First-principles data

Formula & Symmetry & Method & Absorption of a small sphere in water (400 to 700 nm) [μm²/μm³] & Absorption of a small sphere in water (700 to 1350 nm) [μm²/μm³] \\
\hline
Ti4ZnGa3 & Fmmm, No. 69 & r2SCAN & 16 & 6.7 \\
CsHg2 & Imma & r2SCAN & 12 & 18 \\
La3Pd2Ag4 & C2/m & r2SCAN & 23 & 6.3 \\
Ca2RhSi3 & Fmmm, No. 69 & r2SCAN & 19 & 6.2 \\